Simulation summary

Formula	Space group	Method	Result
Sc2HfIn	P4/mmm, tetragonal	DFT (PBEsol)	stiffness matrix element C13 69.84 GPa; stiffness matrix element C33 100.5 GPa; stiffness matrix element C44 80.01 GPa; VRH Poisson's ratio 0.255; polycrystalline P-wave velocity 4.448 km/s; S-wave velocity of the polycrystalline material 2.551 km/s
NaLiO2	P-6m2	DFT (PBEsol)	stiffness matrix element C13 -8.92 GPa; stiffness matrix element C33 150.5 GPa; stiffness matrix element C44 -20.17 GPa; alloy formation enthalpy from the P-6m2 parent compounds LiO and NaO 182.6 meV atom⁻¹